Within DFT-PBEsol, monoclinic Mg5SnSTeSe4 (Cm) is found to have a CBM effective mass of 0.36 m₀.

trigonal Mg4SnSiO8 (P3m1) ([1-100] axis strained uniaxially by +2%) was studied in DFT-PBEsol, where its CBM effective mass equals 0.41 m₀.

rhombohedral YGaN2 (R-3m) was studied in DFT-HSE06, where its CBM effective mass equals 0.40 m₀.

Within DFT-PBEsol, orthorhombic MgCd5Te6 (C222) is found to have a CBM effective mass of 0.08 m₀.

Within GLLB-SC, monoclinic C7H6N2 (P2_1) is found to have a CBM effective mass of 3.38 m₀.

K3BAs2 (C2/c) was studied in WC, where its CBM effective mass equals 0.48 m₀.

monoclinic GeTiO4 (C2) was studied in DFT-PBEsol (remark: doubtful), where its CBM effective mass equals 3.35 m₀.

tetragonal LaMoO4 (I4_1/a) was studied in DFT-r2SCAN (remark: doubtful), where its CBM effective mass equals 2.21 m₀.

Within DFT-r2SCAN, LiLu2NbO6 (P21/c) (on the lattice of LiLa2NbO6) (remark: doubtful) is found to have a CBM effective mass of 1.75 m₀.

Within DFT (LDA), Li5PSe (P4/mmm) is found to have a CBM effective mass of 0.48 m₀.

Within GLLB-SC, monoclinic TiS3 (P2_1/m) (under +4.5% shear between [010] and [001]) is found to have a CBM effective mass of 0.76 m₀.

tetragonal ordered Ba0.5Sr0.5Cl2 (P4/mmm) was studied in DFT (LDA), where its CBM effective mass equals 0.44 m₀.

Within DFT-r2SCAN, orthorhombic Mg2SnO4 (Cmc2_1) is found to have a CBM effective mass of 0.32 m₀.

Within rVV10, monoclinic C34H16 (P2_1/c) is found to have a CBM effective mass of 1.29 m₀.

tetragonal SiS2 (I-42d) (pressure: 3 GPa) was studied in MS1, where its CBM effective mass equals 0.48 m₀.

Within DFT-HSE06, tetragonal ordered SrS0.5Te0.5 (P4/nmm) is found to have a CBM effective mass of 0.24 m₀.

Within TPSS, rhombohedral CaMgPH (R-3m) (+2% equibiaxial strain in (0001), other strain components zero) is found to have a CBM effective mass of 0.50 m₀.

Within r²SCAN+D3(BJ), AsCl5 (C2/m) (at 1.5 GPa) is found to have a CBM effective mass of 0.47 m₀.

monoclinic ordered Bi2S1.5Te1.5 (Cm) was studied in r²SCAN+D3(BJ), where its CBM effective mass equals 0.24 m₀.

Within DFT-r2SCAN, hexagonal BaPtS3 (P6_3/mmc) is found to have a CBM effective mass of 0.42 m₀.

Within DFT-HSE06, orthorhombic Y3GaO6 (Cmc2_1) (+2% equibiaxial strain in (001), other strain components zero) is found to have a CBM effective mass of 0.44 m₀.

Within AK13, tetragonal Na2SrCdSb2 (P-4m2) is found to have a CBM effective mass of 0.25 m₀.

trigonal MgAl2SnO6 (P-3m1) was studied in MS2, where its CBM effective mass equals 0.42 m₀.

SrBi2O4 (C2/m) was studied in BLYP+D3, where its CBM effective mass equals 1.44 m₀.

tetragonal AlB4N5 (I-4m2) (-0.5% isotropic strain within the (100) plane) was studied in DFT-r2SCAN, where its CBM effective mass equals 0.49 m₀.

trigonal WSSe (P3m1) (+1.5% equibiaxial strain in (0001), other strain components zero) was studied in rev-vdW-DF2, where its CBM effective mass equals 0.43 m₀.

Within HSE06+D3, orthorhombic Ta2Se5 (Pmmn) (-3% equibiaxial strain in (001), other strain components zero) is found to have a CBM effective mass of 0.34 m₀.

Within DFT-r2SCAN, orthorhombic CdSnO2 (Pmm2) (pressure: 4 GPa) is found to have a CBM effective mass of 0.31 m₀.

Within rVV10, orthorhombic C2N2O2Se (Pnma) (pressure: 1 GPa) is found to have a CBM effective mass of 1.88 m₀.

orthorhombic Cs2MgMnAg2S4 (C222) was studied in DFT-PBEsol, where its CBM effective mass equals 0.75 m₀.

orthorhombic C13H6F4O4Se (P2_12_12_1) was studied in DFT (LDA) (remark: doubtful), where its CBM effective mass equals 4.04 m₀.

triclinic InTeO3H (P-1) was studied in optB86b-vdW, where its CBM effective mass equals 0.50 m₀.